Q: What does r2SCAN give for the Cl_S defect in scandium sulfide (Sc2S) in No. 186 (1/8 substitution)?
A: The energy of substitution is 1.36 eV.

Task: estimate the HSE06 result for the (10-10) surface plane of hafnium zirconium gold antimonide (Hf3Zr3AuSb2) in No. 189 (6.7 Å thick film).
Answer: electronic density of states near the Fermi level (within about 0.2 eV) 1.029 states/eV per atom

Q: What does r2SCAN give for the Va_C^{0} defect in Zr3CN in No. 160 (supercell size: 35 atoms) (remark: doubtful: the average over energy may be far from the value at the Fermi level itself, and can even change the other way)?
A: The electronic density of states near the Fermi level (within about 0.4 eV) is 0.563 states/eV per atom.

Task: estimate the HSE06 result for the Ge_Pb^{0} defect in Ag2PbGeS4 in No. 40 (32-atom supercell, referenced to the pure elements) (remark: doubtful: it includes the strain energy of another functional's geometry).
Answer: defect formation enthalpy ΔH_f 1.09 eV

Task: estimate the r2SCAN result for the Va_Sb^{0} defect (site 1 of 7) in indium aluminum antimonide (In6AlSb7) in No. 1 (28-atom supercell, referenced to the pure elements).
Answer: defect formation enthalpy ΔH_f 2.82 eV

Task: estimate the r2SCAN+D3(BJ) result for a two-dimensional (2D) nanosheet of SbGaSe2Te in No. 6 (1 ML).
Answer: cleavage energy E_cl 0.30 J/m^2

Task: estimate the PBEsol result for the (001) surface plane of vanadium molybdenum carbide (V2Mo2C3) in No. 12 (15.2 Å thick film).
Answer: electronic density of states near the Fermi level (within about 0.2 eV) 0.591 states/eV per atom

Task: estimate the r2SCAN result for the S_N defect (site 3 of 7) in yttrium scandium indium nitride (Y2Sc3In2N7) in No. 160 (1/21 substitution) (remark: doubtful).
Answer: energy of substitution 0.53 eV

Task: estimate the HSE12s result for the (010) surface plane of Ca5S4Se in No. 12 (8.0 Å thick film).
Answer: VBM depth below vacuum 5.11 eV

Task: estimate the r2SCAN result for the (100) surface plane of intermetallic ZrNi2Al5 in No. 139 (10.0 Å thick film).
Answer: average nearest-neighbour interatomic distance 2.483 angstrom, extent of the slab's atomic coordinates along the surface normal 8.129 angstrom and shortest interatomic distance d_min 2.310 angstrom

Q: What does HSE06 give for tricopper silicide in No. 221?
A: The theoretical band gap is 0.00 eV.

Q: What does PET-OMat-S (machine-learned potential) give for the Be_Si defect in beta-molybdenum disilicide in No. 180 (1/18 substitution)?
A: The energy of substitution is -0.16 eV.